Calculated properties

crystal	space group	system	method	phononic part of the thermal conductivity [W/m-K]	lattice thermal conductivity without isotope scattering [W/m-K]	lattice thermal conductivity κL for 100 nm grains [W/m-K]	lattice thermal diffusivity [mm²/s]	heat capacity at constant volume (Cv) [MJ/(m³ K)]	Cv-weighted anharmonic phonon linewidth as % of frequency
BaSr3Si2	Pmc21	at 300 K	r²SCAN	1.1	1.1	0.84	0.93	1.15	2.4
F2 O4 Se1 Sr2	C2/c, monoclinic	at 300 K	r²SCAN	2.1	2.1	1.8	0.90	2.29	2.9